Calculated properties

zirconium germanate (P-421m)
functional: PBEsol
Debye temperature ΘD from the average sound velocity: 645.5 K

orthorhombic Li2NiO2
functional: PBEsol
Debye temperature ΘD from the average sound velocity: 599.2 K

monoclinic sodium nickelate
functional: PBE
Debye temperature ΘD from the average sound velocity: 566.3 K

InGaSb2 (Cm)
functional: MACE-MPA-0 (machine-learned potential)
Debye temperature ΘD from the average sound velocity: 208.4 K

Al3PAsSb (Cm)
functional: PET-OMat-S+D3(BJ) (machine-learned potential)
Debye temperature ΘD from the average sound velocity: 367.9 K

SrCaAsBr (Pmm2), on the lattice of SrCaAsI
functional: PBEsol
Debye temperature ΘD from the average sound velocity: 102.4 K

CdBeSSe (P3m1)
functional: PBE
Debye temperature ΘD from the average sound velocity: 271.0 K

rock-salt scandium monosulfide
functional: PBE
Debye temperature ΘD from the average sound velocity: 487.0 K

calcium magnesium nitride (P-3m1)
functional: r2SCAN+D4
Debye temperature ΘD from the average sound velocity: 741.2 K

NiAs-type palladium antimonide, started as P63/mmc
functional: PBEsol
Debye temperature ΘD from the average sound velocity: 236.3 K

GaAlInN3 (P3m1)
functional: PBEsol
Debye temperature ΘD from the average sound velocity: 668.0 K

TiSiC2 (P3m1)
functional: LDA
Debye temperature ΘD from the average sound velocity: 684.9 K